formula; symmetry; theory; formation energy per atom [eV per atom]
orthorhombic FeGaSi (iron gallium silicide); #47; r2SCAN+rVV10; -0.1
cubic Na3Ga3As4O12; #220; r2SCAN meta-GGA; -1.7
monoclinic Ge7Si8TeS32; #3; r2SCANh; -0.5
rhombohedral palladium(II) selenide (PdSe); #166; r2SCAN meta-GGA; -0.2
rhombohedral KZr3N4 (potassium zirconium nitride); #166; r2SCAN meta-GGA; -1.6
monoclinic Na2Si6O13; #15; r2SCAN meta-GGA; -2.9
tetragonal Ce4NiSb4 (cerium nickel antimonide); #121; DFT-LDA; -0.9
tetragonal ZrHS; #129; r2SCAN meta-GGA; -1.2
rhombohedral Sn3Si2Te6; #167; HSE06 hybrid DFT; -0.1
tetragonal intermetallic KPtGa; #129; r2SCAN+rVV10; -0.4
tetragonal LiAlGe2N4; #121; r2SCAN meta-GGA; -0.7
cubic IrGe2 (iridium germanide); #225; r2SCAN meta-GGA; -0.2
orthorhombic CsV4C4 (cesium vanadium carbide); #65; r2SCAN meta-GGA; -0.3
Mg3CdV4F16; Immm; r2SCAN+U; -3.2
orthorhombic Al2VO5 (aluminum vanadium oxide); #63; r2SCAN meta-GGA; -3.0
triclinic CuSb31O48; #1; HSE06 hybrid DFT; -1.2
triclinic RhZr24O47 (rhodium zirconium oxide); #1; DFT (PBEsol); -3.4
ZnBe4Se4S; P21; r2SCAN+rVV10; -1.0
monoclinic ordered KBa0.5Ca0.5H3; #14; r2SCAN meta-GGA; -0.4
trigonal MgIr2O6 (magnesium iridium oxide); #150; r2SCAN meta-GGA; -1.3
cubic Mg4Zn2Ni3O9 (magnesium zinc nickel oxide); #225; HSE06 hybrid DFT; -2.1
orthorhombic intermetallic TiMoGa6; #65; r2SCAN meta-GGA; -0.3
orthorhombic BaLa7As6TeS; #47; r2SCAN+rVV10; -1.9
orthorhombic Nb6AsSe2; #58; r2SCAN meta-GGA; -0.5